r²SCAN+rVV10 gives a surface O atom (bonded to 2 H and Hf; donating an H bond to O; 0.4 Å above the adsorbate-free surface's top heavy atom) beside reacted HCOOH (split into CHO2 (on Hf) and H (on O)) on hydroxylated monoclinic HfO2(-111), with 2.3 terminal OH and 2.3 bridging OH per nm² (coverage 0.76 per nm²) (remark: other products may be lower) a shortest bond length O-H of 0.97 Å, a longest bond length O-H of 1.01 Å, a bond length O-Hf of 2.28 Å and a hydrogen-bond length from H to its acceptor (donated to O) of 1.65 Å.